[harmonic transition-state theory on rev-vdW-DF2] CH3CNCH2* dissociation to CH3CN* and CH2* on the mixed Ni/Si termination of NiSi(010) (b < a < c setting) (remark: this method missed its lab check on barriers): log10 of the forward rate constant in s⁻¹ (200 °C) = 2.6, log10 of the forward rate constant in s⁻¹ (300 °C) = 4.7, log10 of the forward rate constant in s⁻¹ (400 °C) = 6.1, log10 of the backward rate constant in s⁻¹ (300 °C, per site at unit coverages) = -0.6